Simulation summary

formula	space group	case	method	result
Ti4PtLi	P4/mmm	-1.6% biaxial strain in the (110) plane	SCAN+rVV10	density of states N(E) averaged over approximately E_F ± 0.2 eV 0.539 states/eV per atom
Ru3Ir	Pmm2	-	BLYP	density of states N(E) averaged over approximately E_F ± 0.2 eV 0.938 states/eV per atom; average Fermi velocity 5.241 10⁵ m/s
TaRuNiAl	P4mm	-	WC	density of states N(E) averaged over approximately E_F ± 0.2 eV 0.830 states/eV per atom; average Fermi velocity 3.438 10⁵ m/s
CaLaNi2Si4	Amm2	+2% biaxial strain in the (100) plane	PBEsol	density of states N(E) averaged over approximately E_F ± 0.2 eV 0.430 states/eV per atom; strain-induced change in total energy 8.036 meV/atom; average in-plane stress (tensile positive) 3.701 GPa